Simulation summary

With harmonic transition-state theory on RPBE//rev-vdW-DF2, we obtain for the reaction Al(CH3)3* → Al(CH3)2* + CH3* on Al/Sc-terminated Al3Sc(111) precovered with 3.0 (Cp) per nm² (periodic surface cell of 2.03 square nanometres) (remark: the surface itself rearranges; may include a further rebuilding of the surface; the reactant is unbound in this method, so this means little) a log10 of the forward rate constant in s⁻¹ (200 °C) of -6.0, a log10 of the forward rate constant in s⁻¹ (300 °C) of -3.2 and a log10 of the forward rate constant in s⁻¹ (400 °C) of -1.3.